Calculated properties

The (11-20) surface of Ir2PdNi (R-3m) (5.4 Å film) was studied in PBEsol, where its γ_surf equals 2.80 J m⁻². Within LDA, a neutral H interstitial in CdAg3KC6N6 (#149) (34-atom cell, μ_i = μ_i(pure element)) (remark: doubtful: it includes the strain energy of another functional's geometry) is found to have an energy of formation of 1.34 eV. Within LDA, the (11-20) surface plane of AgLaSeTe (#166) (d_slab = 7.1 Å) is found to have a CBM depth below vacuum of 3.42 eV. Within HSEsol, the (11-20) surface of KZnSb (P-6m2) (11.2 Å film) is found to have a calculated band gap of 1.18 eV.